Computed values

formula & case & method & remark & result \\
\hline
amorphous In-Zn-O with In:Zn = 5:1 & O atom (of a hydroxyl; neighbours In at 2.27 Å (which has 5 O), In at 2.39 Å (6 O), In at 2.43 Å (6 O); H at 0.976 Å; 0.98 Å from the defect) at interstitial H (charge +1; as a hydroxyl; nearest metals In at 2.4 Å, In at 2.5 Å, In at 2.6 Å, In at 2.8 Å and In at 3.3 Å), spectral broadening 1 eV, measured ZnO peak used as the energy calibration standard & r2SCAN with half a core hole & such values missed their lab check; a learned potential made the glass & onset of the O K-edge absorption (where the cross-section reaches 0.25 Mb) 532.86 eV; centroid of the O K-edge absorption (over 528 to 548 eV) 539.33 eV; peak energy of the O K-edge absorption (1st of 2 peaks) 534.5 eV; peak energy of the O K-edge absorption (2nd of 2 peaks) 538.9 eV \\
amorphous In-Ga-Zn oxide (In:Ga:Zn = 4:2:3) & O atom (neighbours Zn at 1.87 Å (which has 4 O), In at 2.04 Å (5 O), In at 2.12 Å (5 O)), defect-free, quenched sample 6, 1 eV broadening, energy scale calibrated to ZnO's measured peak & LAK with a full core hole on r2SCAN geometries & such values missed their lab check; a learned potential made the glass & onset of the O K-edge absorption (where the cross-section reaches 0.25 Mb) 531.22 eV; centroid of the O K-edge absorption (over 528 to 548 eV) 538.68 eV; peak energy of the O K-edge absorption (1st of 4 peaks) 532.8 eV; peak energy of the O K-edge absorption (2nd of 4 peaks) 534.9 eV; peak energy of the O K-edge absorption (3rd of 4 peaks) 537.2 eV; peak energy of the O K-edge absorption (4th of 4 peaks) 545.2 eV \\